Computed values

We ran r²SCAN on r²SCAN+rVV10 geometries on a C atom (in C6H17HfN3; bonded to 2 H, N and Hf) of the adsorbed product of the step O-Hf(NMe2)3* + O → O-Hf(NMe2)2(NMeCH2)* + OH (earlier: Hf(NMe2)4 binds at O-H and loses NMe2 as HNMe2) on HfO₂(1̄11) (monoclinic, hydroxylated, 2.3 terminal OH nm⁻² + 2.3 bridging OH nm⁻²) (adsorption density 0.76 nm⁻²) (remark: the product may have lower forms) and found that its initial-state Bader charge of C (no core hole) is 0.27 e and its local spin magnetic moment on C in the ground state is 0.31 μ_B.